First-principles data

monoclinic ordered HfSe1.25Te0.75 (space group Pm), freestanding sheet, 2 ML
functional: r²SCAN+rVV10
ionisation energy: 5.2 eV

YAgS2 (space group P3m1)
functional: vdW-DF3-opt1
electron band mass: 0.29 m_0

tetragonal MnNb2Pd (space group P4/mmm), (110) slab, 8.1-Å-thick slab
functional: HSE
remark: doubtful: it includes the strain energy of another functional's geometry
γ_surf: 2.3 J/m^2

hexagonal Mg2Tl (space group P-62m), (10-10) slab, 14.1-Å-thick slab
functional: rVV10+SOC
γ_surf: 0.6 J/m^2

orthorhombic ordered Sn0.75Ge0.25O2 (space group Immm), (010) slab, 9.9-Å-thick slab
functional: HSE
ionisation energy: 8.3 eV

Zr2ZnIn (space group I4/mmm), (100) surface, 8.7 Å film
functional: DFT-LDA
E_vac − EF: 4.1 eV

Au3Cu (space group Pmmn), (100) surface, 11.6 Å film
functional: GGA-PBEsol
E_vac − EF: 5.2 eV

trigonal ordered In0.25Al0.75P0.5Sb0.5 (space group P3m1), neutral Al vacancy defect (next to 4 Sb), 32-atom simulation cell
functional: r²SCAN
remark: doubtful: the moment doesn't fit the electron count, so bands are partly filled on this k-mesh
theoretical ε(lowest unoccupied) − ε(highest occupied): 0.000 eV

trigonal AsIn6N2P3 (space group P3m1), Ge substitutional on P (site 1 of 3), 1/9 substitution
functional: r²SCAN
lattice parameter a: 3.977 Å
length of lattice vector c: 19.87 Å
average distance from the dopant site to its 4 nearest neighbors: 2.557 Å
volume change per atom: 0.467 %

Na2TlFeO4 (space group P2/m)
functional: r²SCAN
maximum site-projected spin moment: 4.052 μ_B

triclinic ordered Zr0.5Ti0.5MoC2 (space group P-1)
functional: HSE
electronic density of states near the Fermi level (within about 0.4 eV): 0.242 states/eV per atom

tetragonal Mo5Ta3 (space group I4mm), vanadium substitutional on Ta (next to 8 Mo and 6 Ta), 1/12 substitution
functional: HISS
electronic density of states near the Fermi level (within about 0.4 eV): 0.431 states/eV per atom